crystal  symmetry  method  permittivity at 633 nm (ε1)  permittivity at 633 nm (ε2)
Pd5SnP  P4/mmm  r2SCAN meta-GGA  -3.0  26